DFT results

| compound | symmetry | case | functional | result |
|---|---|---|---|---|
| monoclinic BaPbS₂ | #6 | - | DFT-r2SCAN | lowest zone-centre optic mode frequency (negative when imaginary) 51.07 cm-1; κl,avg (300 K) 1.903 W m-1 K-1; lattice thermal conductivity (κxx + κyy + κzz)/3 at 300 K with one isotope per element 1.907 W m-1 K-1 |
| Mn2As | P4/nmm | - | DFT-r2SCAN | lowest zone-centre optic mode frequency (negative when imaginary) 95.43 cm-1 |
| PbSnSSe | P2/m | - | DFT-r2SCAN | lowest zone-centre optic mode frequency (negative when imaginary) -86.17 cm-1 |
| monoclinic ordered CaHf₀.₅Ti₀.₅Sb₂ | #10 | - | MACE-MPA-0 (machine-learned potential) | lowest zone-centre optic mode frequency (negative when imaginary) 51.07 cm-1 |
| Ru4PtAl5 | P4/mmm | on the lattice of Co4PtAl5 | DFT-r2SCAN | lowest zone-centre optic mode frequency (negative when imaginary) 84.88 cm-1 |
| tetragonal HfPtPdAg | #119 | - | DFT-r2SCAN | lowest zone-centre optic mode frequency (negative when imaginary) 111.2 cm-1 |
| ε-cobalt monosilicide | - | - | SG4 | lowest zone-centre optic mode frequency (negative when imaginary) 206.0 cm-1 |
| Cd4S2SeTe | Cm | - | DFT-PBEsol | lowest zone-centre optic mode frequency (negative when imaginary) 29.21 cm-1 |
| AuRhO2 | P63/mmc | - | DFT-r2SCAN | lowest zone-centre optic mode frequency (negative when imaginary) 43.91 cm-1; κl,avg (300 K) 65.38 W m-1 K-1; κL (⊥ c, 300 K) 71.61 W m-1 K-1; lattice thermal conductivity in the c direction at 300 K 52.90 W m-1 K-1; lattice thermal conductivity (κxx + κyy + κzz)/3 at 300 K with one isotope per element 65.45 W m-1 K-1 |
| FeAlGe | P4/nmm | +6.75% shear strain between [110] and [001] | DFT-HSE06 | lowest zone-centre optic mode frequency (negative when imaginary) 154.8 cm-1 |
| In3N2P | P3m1 | +2% uniaxial strain along [11-20] | SevenNet-0 (machine-learned potential) | lowest zone-centre optic mode frequency (negative when imaginary) 19.92 cm-1 |
| 1T-stannic sulfide | - | (101̄0) biaxial strain, ε∥ = +1.6%, ε⊥ = 0 | r2SCAN+D3(BJ) | lowest zone-centre optic mode frequency (negative when imaginary) 199.5 cm-1 |
| tetragonal LaAgMgGa₄ | #123 | - | PET-OMAD-S (machine-learned potential) | lowest zone-centre optic mode frequency (negative when imaginary) 43.41 cm-1 |
| hexagonal MoRuGe | #187 | - | DFT-PBEsol | lowest zone-centre optic mode frequency (negative when imaginary) 99.31 cm-1; ρph(300 K) in the ab plane 13.09 uOhm cm; phonon-limited resistivity along the c axis at 300 K 14.57 uOhm cm; λep 0.277; electronic mean free path at T = 300 K 10.80 nm |
| orthorhombic B₅N₄As | #44 | - | GFN1-xTB (tight binding) | lowest zone-centre optic mode frequency (negative when imaginary) 218.3 cm-1 |
| tetragonal RhPt | #141 | - | DFT-r2SCAN | lowest zone-centre optic mode frequency (negative when imaginary) 119.7 cm-1 |